Simulation summary

## GaP (P-6m2)
PBE+D3(BJ) results
DOS within ~0.2 eV of EF: 0.412 states/eV per atom
average vF: 10.47 10⁵ m/s
energy relative to zinc blende: 449.3 meV/atom

## RbAuTe2 (P63/mmc), on the lattice of RbYTe2
r²SCAN results
DOS within ~0.2 eV of EF: 1.213 states/eV per atom

## TiTaGe2Si2 (F222)
LDA results
DOS within ~0.2 eV of EF: 0.299 states/eV per atom

## Mo3NbC3Si (Immm)
PW91 results
DOS within ~0.2 eV of EF: 0.700 states/eV per atom

## ordered Ta0.8Nb0.2C (I4/mmm)
PW91 results
DOS within ~0.2 eV of EF: 0.327 states/eV per atom

## WAl2 (Fm-3m)
r²SCAN results
DOS within ~0.2 eV of EF: 1.014 states/eV per atom
average vF: 4.187 10⁵ m/s

## TaMoS2Se2 (P-6m2), -2% biaxial strain parallel to (0001)
RPBE results
DOS within ~0.2 eV of EF: 0.509 states/eV per atom

## AgCu3Ni2Sn2 (R3m), 10 GPa
MS2 results
DOS within ~0.2 eV of EF: 0.356 states/eV per atom

## C54-TiSi2, +3% biaxial strain in (001), no Poisson relaxation
GGA-PBEsol results
DOS within ~0.2 eV of EF: 0.370 states/eV per atom
elastic strain energy: 24.83 meV/atom
average of the two in-plane principal stresses (tension taken as positive): 9.093 GPa

## TaCuS2 (P63mc)
r²SCAN results
DOS within ~0.2 eV of EF: 0.026 states/eV per atom

## Ir2P (Fm-3m)
GGA-PBE results
DOS within ~0.2 eV of EF: 0.308 states/eV per atom
average vF: 9.690 10⁵ m/s

## PdAg2ZnAl4 (Amm2), +1.6% biaxial strain parallel to (010)
GGA-PBEsol results
DOS within ~0.2 eV of EF: 0.267 states/eV per atom
average of the two in-plane principal stresses (tension taken as positive): 2.396 GPa

## PbSiGe2 (P-4m2)
r2SCAN+SOC results
remark: doubtful
DOS within ~0.2 eV of EF: 0.076 states/eV per atom

## PdPt3 (R-3m)
GGA-PBEsol results
DOS within ~0.2 eV of EF: 1.805 states/eV per atom
average vF: 3.702 10⁵ m/s

## TaWCo6 (P4/mmm), -2.4% uniaxial strain along [110]
GGA-PBE results
DOS within ~0.2 eV of EF: 0.911 states/eV per atom
spin polarisation near the Fermi level: 9.24 %
largest local spin magnetic moment μ_spin: 0.198 μ_B
elastic strain energy: 9.032 meV/atom
longitudinal stress in uniaxial tension (+) or compression (−): -10.33 GPa

## TiMo (Cmmm), uniaxially strained by +3% along [001], zero transverse strain
LDA results
DOS within ~0.2 eV of EF: 1.218 states/eV per atom
average vF: 4.452 10⁵ m/s
elastic strain energy: 10.56 meV/atom
longitudinal stress in uniaxial tension (+) or compression (−): 7.747 GPa

## WZrTe4 (Cm), at 3 GPa
PBE+D3(BJ) results
DOS within ~0.2 eV of EF: 0.572 states/eV per atom

## AuGaTe2 (C2/m)
vdW-DF-cx results
DOS within ~0.2 eV of EF: 0.499 states/eV per atom
average vF: 8.328 10⁵ m/s

## Pd3Cu3Sn2 (R-3m)
optB88-vdW results
DOS within ~0.2 eV of EF: 0.348 states/eV per atom

## TaWTe8 (P422)
PBE+D3(BJ) results
DOS within ~0.2 eV of EF: 0.386 states/eV per atom

## YNbCu2Si4 (P4mm)
LAK results
DOS within ~0.2 eV of EF: 0.293 states/eV per atom

## MoReS4 (P-6m2), 3 GPa
rev-vdW-DF2 results
DOS within ~0.2 eV of EF: 0.542 states/eV per atom
largest local spin magnetic moment μ_spin: 0.000 μ_B

## Ag3In3BiSb (Pm)
GGA-PBE results
DOS within ~0.2 eV of EF: 0.439 states/eV per atom

## ordered In0.25Al0.75 (P-6m2)
LDA results
remark: doubtful
DOS within ~0.2 eV of EF: 0.427 states/eV per atom
average vF: 11.69 10⁵ m/s